formula & symmetry & method & remark & E$_{f}$ [eV per atom] & expt. \\
\hline
Pb$_{2}$SrCaTi$_{4}$O$_{12}$ & No. 139 & SevenNet-0 (machine-learned potential) & - & -2.74 & - \\
Mg$_{2}$Sb$_{2}$O$_{5}$ & No. 164 & DFT (LDA) & doubtful: it includes the strain energy of another functional's geometry & -1.94 & - \\
V$_{3}$Te$_{4}$ & No. 176 & DFT-PBEsol & - & -0.32 & - \\
Pb2ZrVS6 & P-3m1 & SevenNet-l3i5 (machine-learned potential) & - & -0.79 & - \\
VNi$_{3}$N & No. 221 & DFT-PBEsol & doubtful: it includes the strain energy of another functional's geometry & 0.07 & - \\
TaNbN2 & Pmm2 & PET-OMat-S (machine-learned potential) & - & -1.17 & - \\
Ta$_{2}$O$_{5}$ & No. 25 & MACE-MPA-0 (machine-learned potential) & doubtful & -3.00 & Ta2O5 (phase not stated): formation enthalpy = -2100 kJ/mol, or -3.1 eV/atom (298 K) \\
Sn2S3Te & P3m1 & PBE+D3(BJ) & - & -0.39 & - \\
BiP & R3m & PBE+D3(BJ) & - & 0.05 & - \\
In2GaAs3 & I-4m2 & PBEsol+D3 & - & -0.24 & - \\
Li$_{3}$Fe$_{3}$PtO$_{8}$ & No. 166 & DFT-PBEsol & not the ground state & -1.36 & - \\
Cd$_{3}$ZnSe$_{4}$ & No. 26 & PET-OMAD-S+D3(BJ) (machine-learned potential) & - & -0.51 & - \\
WMo2ReSe8 & Pmm2 & optB88-vdW & - & -0.48 & - \\
Cs$_{2}$SnCdCl$_{6}$ & No. 123 & DFT-PBEsol & - & -1.50 & - \\
K$_{2}$ZrMoO$_{6}$ & No. 123 & DFT-r2SCAN & - & -2.60 & - \\
Te2TiO6 & P21/c & DFT-PBE & doubtful: it includes the strain energy of another functional's geometry & -1.69 & - \\